Compound, Symmetry, System, Theory, Remark, Result
W2C, P-31m, "Cl trapped at a vacancy of W, Cl next to 3 W and 5 C, host C displaced off the lattice sites, including the vacancy's formation, Cl taken from Cl2 gas, removed W referred to the pure element", DFT-r2SCAN, not checked against measurements, heat of solution without zero-point correction 2.84 eV; dissolution energy including zero-point vibrational energy 2.89 eV
4H-SiC substrate with its polar faces covered by nitrided SiO2, -, Si atom (bonded to 3 O at 1.62 to 1.64 Å and 1 C at 1.96 Å; 1.0 Å from the defect's centre; 1.4 Å into the amorphous SiO2 from the interface at the C face (000-1) of 4H-SiC) at an O vacancy (charge 0; 0.6 Å into the amorphous SiO2 from the interface at the C face (000-1) of 4H-SiC) in a stack, PBEsol ΔSCF on HSE06 geometries, atoms' shifts narrowly missed their lab check; one small model of the interface; a lower structure may be missing; the frozen core made Si's shifts 12% too large in test molecules; includes this model's interface dipole, "Si 2p core-level shift relative to the mean binding energy inside defect-free 4H-SiC 2.07 eV; initial-state component of the Si 2p binding-energy shift, referenced to the average peak position inside pristine 4H-SiC 1.16 eV; final-state (FS) part of the silicon 2p photoemission line shift from the interior average of the 4H-SiC in the absence of the defect 0.91 eV"
reaction Ir(MeCp)(cod)* + O* → Ir(MeCp)* + cyclo[CH(O)CH2CH2CHCHCH2CH2CH]* on Ir(111) precovered with 7.4 O per nm², -, "1.61 nm² cell, cod: 1,5-cyclooctadiene", optB88-vdW//rev-vdW-DF2, "the same calculation in rev-vdW-DF2 missed its lab check on clean surfaces' barriers; includes a transfer of charge that depends on the cell, and is probably overstated; DFT didn't follow the whole path", reaction barrier referenced to the separately adsorbed reactants 2.37 eV
Si–O bond cleavage in SiF3-OSi(OH)3 (a cluster model of SiO2) by OH⁻ in aqueous solution, -, "associative attack at 1 molar etchant, with 6 more water molecules included explicitly", r2SCAN-D4/SMD//B3LYP-D4, "this method missed its lab check; in ωB97M-V/SMD it lies below a neighboring minimum, so is no barrier from that side", Gibbs energy ΔG of the 2-fold H-transfer transition state TS4 referenced to the separate reactants at 25 °C -45.0 kJ/mol; Gibbs energy of the hydrogen-transfer transition state TS5 referenced to infinitely separated reactants at 25 °C -42.8 kJ/mol
AlN, -, "Ti-Mg pair (TiAl–MgAl), charge -1, spin 1/2, about Cs symmetry, nucleus: Al with 4 N at 1.84 to 1.90 Å, 3.12 Å from the atom with the most spin, mean of 2 alike", PBEsol on HSE06 geometries, the isotropic part lacks core polarization, isotropic component of the aluminum-27 hyperfine interaction 7.42 MHz; axial part b of the aluminum-27 hyperfine interaction (A∥ = A_iso + 2b) 0.93 MHz
the gas-phase abstraction RuCl4 + CH3 → RuCl3 + CH3Cl, -, -, PW6B95-D3(BJ)//ωB97X-D3(BJ), the same calculation in ωB97M-V missed its lab check on activation energies; a ground state's spin is unsure, enthalpy barrier at 298 K with respect to the free reactants on the doublet potential energy surface -39.7 kJ/mol
"2H-WSe2:Re (P63/mmc, [Re] = 3.2×10²⁰ cm⁻³, 2% of W sites)", -, "no SOC, bulk layered, periodic neutral dopants at the undoped r2SCAN+rVV10 lattice constants, mm2 site", TASK on r2SCAN+rVV10 geometries, "not checked against measurements; another form is close in energy, and other methods may prefer it", "undoped-host energy of the conduction valley 0.25 of the way from K toward H, measured from the CBM 0.186 eV; doped-minus-undoped energy of the conduction valley at 0.25 of the way from K to H relative to the conduction band edge -0.021 eV; E_VBM − Ev(K) in the undoped host 0.222 eV; Δ(E_VBM − E_K) of the valence valley at K on doping -0.009 eV"
sinoite (Si2N2O), -, "Cu at the Si position (CuSi), net magnetization 1 μB (q = -2), 0 μB (q = -3)", HISS, this method missed its lab check, (3-/2-) thermodynamic transition level above the valence band edge 6.21 eV; (3-/2-) thermodynamic transition level below the conduction band edge 1.22 eV
amorphous indium gallium zinc oxide with an atomic ratio of In:Ga:Zn = 1:3:2, -, "Zn atom (bonded to 5 O; to 4 O without the defect; 2.67 Å from the defect) at interstitial H (charge +1; as a hydroxyl; nearest metals Ga at 2.3 Å, Zn at 2.4 Å, Zn at 2.4 Å, Ga at 2.7 Å and Zn at 2.7 Å)", DFT-r2SCAN, "not checked against measurements; a learned potential made the glass; without the cell's charged background, about 0.2 eV higher per unit of positive charge; with the core hole its sign may differ", Zn 1s XPS binding energy shift (initial-state approximation) referenced to the mean of all Zn sites in the defect-free film -0.13 eV; initial-state zinc 1s core-electron binding energy minus that of the same atom without the defect -0.26 eV
decomposition Zn(C2H5)2* → Zn(C2H5)* + C2H5* at 2.3 (Cp) nm⁻² precoverage on Mo(110), -, surface cell area 1.75 nm², rev-vdW-DF2, this method missed its lab check on clean surfaces' barriers; no saddle was found on the path, "peak energy of the proposed reaction pathway with respect to the adsorbed reactant 0.09 eV; highest energy on the proposed pathway, relative to the vapour-phase reactant -1.42 eV"
"α-Al2O3 (0001) (hydroxylated, bridging OH: 15.3 nm⁻²)", -, "surface O atom (bonded to 2 Al, and to Zn of the adsorbate; level with the adsorbate-free surface's top heavy atom; one of 2 alike) beside the adsorbed product of the step O-H* + O-ZnEt* → (O)2Zn* + C2H6 (earlier: ZnEt2 binds at O-H and loses Et as C2H6), adsorbed at an areal density of 0.73/nm²", HSE06 ΔSCF on r2SCAN+rVV10 geometries, "its lab check passed, but had no case like this; the product may have lower forms", "O 1s BE (vs. E_vac of the adsorbate-free surface, one-point calibration to experiment) 533.66 eV; O 1s chemical shift referenced to the substrate's own O 1s line -0.49 eV"
a single Ta adatom at a close-packed step of V(110), -, -, transition-state theory on PBEsol, "the same calculation in r2SCAN+rVV10 missed its lab check on barriers; the adatom is metastable, as it's lower once it enters or rearranges the surface", "downhill hop rate across the step edge, per path, 25 °C 4.2e-15 s⁻¹; downhill hop rate across the step edge, per path, 100 °C 9.2e-10 s⁻¹; downhill hop rate across the step edge, per path, 250 °C 0.0011 s⁻¹; downhill hop rate across the step edge, per path, 400 °C 2.6 s⁻¹"
amorphous-phase LaAlO3, -, "one H2O molecule, most favorable site in one cell, center to nearest glass atom 2.4 Å before insertion, shortest contact after insertion 1.48 Å for H–O, no thermal motion", r2SCAN+rVV10, "a learned potential made the glass; for the intact gas, which may also react with the glass", Bader charge q_mol of the molecule -0.09 e; internuclear distance of the longest bond in the molecule 1.043 Å; maximum atomic displacement of the glass 0.21 Å; glass-network distortion energy ΔE_dist 0.39 eV
dissociation of adsorbed CH3C(CH3)OH into adsorbed CH3C(CH2)OH and H on Pt(111), -, -, r2SCAN+rVV10//rev-vdW-DF2, not checked against measurements, reaction energy for separately adsorbed reactants and products -0.33 eV
SiC, "F-43m, No. 216", "interstitial F at the Si core of the 90° Shockley partial, Burgers vector 1/6⟨112⟩, line along ⟨110⟩, glide plane (111), core structure: glide set, with the double-period reconstruction, one defect per 12.3 Å of line", HSE06 on r2SCAN geometries, not checked against measurements, "stable q (core site, EF − EV = Eg/2) 1 e; ground-state charge of the defect in bulk material away from the dislocation, EF at the middle of the band gap 1 e; ε(+1/-1) − E_VBM,bulk at the core 2.06 eV; ε(+1/-1) − E_VBM in the bulk 1.15 eV"
"bare Si(100), with buckled dimers (p(2×2))", -, "C atom (bonded to H, 2 C and Pt; one of 2 alike) of intact adsorbed Pt(MeCp)Me3, coverage 0.85 per nm²", r2SCAN ΔSCF on r2SCAN+rVV10 geometries, "not checked against measurements; partly dissociated, with a bond stretched by over 18%; at best metastable, as a reacted form is lower", "core-level C 1s binding-energy shift (relative to C bonded to H, 2 C and Pt in gaseous Pt(MeCp)Me3, a mean over 2 such atoms) -0.41 eV; initial-state part of the C 1s shift (relative to C bonded to H, 2 C and Pt in gaseous Pt(MeCp)Me3, a mean over 2 such atoms) 1.02 eV; final-state (screening) part of the C 1s shift (relative to C bonded to H, 2 C and Pt in gaseous Pt(MeCp)Me3, a mean over 2 such atoms) -1.43 eV"
amorphous indium gallium zinc oxide with an atomic ratio of In:Ga:Zn = 1:1:2, -, "O atom (bonded to 1 In, 1 Ga and 2 Zn; to 1 In, 1 Ga and 1 Zn without the defect; 2.58 Å from the defect) at an O vacancy holding two H (charge 0; as two H on metals; the missing O was bonded to 1 Ga and 2 Zn; nearest metals Ga at 1.9 Å, Zn at 1.9 Å, Zn at 2.1 Å, Zn at 3.1 Å and Ga at 3.3 Å)", LAK on r2SCAN geometries, such values missed their lab check; a learned potential made the glass, C_Q(¹⁷O) 3.76 MHz
single W adatom on Ta(110) with 0.25 ML Mg substituted into the top layer, -, -, transition-state theory on r2SCAN+rVV10, "not checked against measurements; the search for paths was incomplete; the adatom is metastable, as it's lower once it enters or rearranges the surface; a saddle lies slightly off the traced path; the added element's arrangement is assumed", hopping rate per path in the easiest direction at 25 °C 3.7e-21 s⁻¹; hopping rate per path in the easiest direction at 100 °C 1.6e-14 s⁻¹; hopping rate per path in the easiest direction at 250 °C 5.8e-07 s⁻¹; hopping rate per path in the easiest direction at 400 °C 0.0089 s⁻¹
non-crystalline In-Zn oxide of metal composition In:Zn = 5:1, -, "O atom (bonded to 4 In; 3.06 Å from the defect) at an O vacancy holding two H (charge 0; as two H on metals; the missing O was bonded to 3 In; nearest metals In at 1.8 Å, In at 2.2 Å, In at 2.3 Å, In at 3.1 Å and In at 3.3 Å)", HSE06 on r2SCAN geometries, such values missed their lab check; a learned potential made the glass; includes a lasting rearrangement of the glass, C_Q(¹⁷O) -2.77 MHz
amorphous HfO2 with 6.7 OH per nm², -, "C atom (in C6H16HfN2; bonded to 3 H and N; one of 2 alike) of the adsorbed product of the step O-H* + O-Hf(NEtMe)3* → (O)2Hf(NEtMe)2* + HNEtMe (earlier: Hf(NEtMe)4 binds at O-H and loses NEtMe as HNEtMe), coverage 0.84 per nm²", PBEsol ΔSCF on r2SCAN+rVV10 geometries, "not checked against measurements; one small patch, and a learned potential made the glass; the product may have lower forms", "carbon 1s core-electron binding-energy shift relative to C bonded to 3 H and N in gaseous Hf(NEtMe)4, averaged over 4 such atoms -0.94 eV"
Ni(acac)2 adsorbed on Ni/Si-terminated NiSi(111) precovered with 2.6 N(CH3)2 per nm², -, "1.54 nm² cell, acac: acetylacetonate", RPBE//rev-vdW-DF2, "the same calculation in rev-vdW-DF2 missed its lab check on clean surfaces; the layer rearranges into a higher form than its reference, and a lower one may exist; an adsorbed state may be short-lived", "ΔE_ads (negative for stable adsorption) 2.23 eV; E_ads − E_ads(clean surface), positive if weaker 2.24 eV"
non-crystalline Ga-Zn oxide of metal composition Ga:Zn = 1:1, -, "O atom (bonded to 2 Ga and 1 Zn; 3.21 Å from the defect) at an O vacancy with one H 2.5 Å away (charge -1; as H on metal; the missing O was bonded to 1 Ga and 2 Zn; the metals nearest to the vacant site are Ga at 1.6 Å, Zn at 1.7 Å, Zn at 2.2 Å, Ga at 2.9 Å and Ga at 3.3 Å)", HSE06 on r2SCAN geometries, such values missed their lab check; a learned potential made the glass; metals trap two of the electrons, C_Q(¹⁷O) -3.51 MHz
TiN, Fm-3m, "ordered alloy with V on 1 of 8 Ti sites, neutral Ti7VN8 cell of symmetry Fm-3m, in tension along [100], other stresses relaxed", DFT-PBEsol, not checked against measurements; may be of another magnetic state; earlier instabilities weren't tested; the pure host has one before its peak; too small to tell from the k-mesh's error, solute-induced relative change in the host's ideal strength in tension -0.2 %
reaction Si2H6* + Cl* → SiH3SiH2* + HCl* on Ni-terminated δ-Ni2Si(100) (axes b < a < c) precovered with 5.7 Cl per nm², -, surface cell area 1.05 nm², harmonic transition-state theory on rev-vdW-DF2, "this method missed its lab check on clean surfaces' barriers; an adsorbed state may be short-lived; the layer rearranges into a higher form than its reference, and a lower one may exist; an adsorbate has partly split", "lg(k_rev/s⁻¹) at 300 °C, site-normalised, unit coverages 1.2"